First-principles data

Within DFT-PBE, ordered GaSb0.5As0.5 [P3m1] (biaxial ε∥ = +2%, (0001) plane) is found to have a lattice parameter a of 4.323 Å, a unit-cell parameter c of 20.55 Å, a ρ of 5.033 g cm⁻³, a mean nearest-neighbour distance of 2.575 Å, a shortest Sb–neighbor distance in the first coordination shell of 2.664 Å and a distance from antimony to the furthest atom in its first coordination sphere of 2.701 Å.
ordered W0.5Mo0.5S1.5Se0.5 [Cm] (shear strain of +4.5% between the [001] and [010] directions) was studied in PBE+D3(BJ), where its softest optical mode frequency at q = 0 (negative if unstable) equals 133.0 1/cm.